Computed values

Formula	Case	Functional	Remark	Theoretical band gap of the slab (before the kick) [eV]
amorphous HfO2 with 6.7 OH per nm², then modified (OH replaced by Cl: 3.3 per nm²)	recoil ejection of HfCl2 from the surface, kick along the outward normal to the group HfCl2 as a whole with ligands that it shared with its neighbours, which has 5 Hf-O and 2 Cl-Hf bonds to the surface and whose Hf lies 3.39 Å below the highest atom, 1.19 nm² cell at 0 K	r²SCAN	a learned potential made the glass; on a coarse k-mesh that may miss the band edges	4.26